* WMo2NbTe8 in Pm: LDA near-Fermi-level density of states (DOS, window half-width ≈ 0.4 eV) 0.340 states/eV per atom